Computed values

formula, symmetry, case, theory, result
Hf2S4SnTe2, "P3m1, no. 156", -2.4% biaxial strain in the (0001) plane, HSE06+D3(BJ), computed band gap 0.0 eV
Ca3HfO8Sr3, "C2/m, no. 12", +1% uniaxial strain along [001], DFT-r2SCAN, cell volume per atom 16 Å^3/atom
FeGaZr4, "P4/mcc, no. 124", -, PET-OMat-S (machine-learned potential), cell volume per atom 20 Å^3/atom
HfIr5Sn4, "P4/mmm, no. 123", -, PET-OMat-S (machine-learned potential), formation enthalpy -0.2 eV atom⁻¹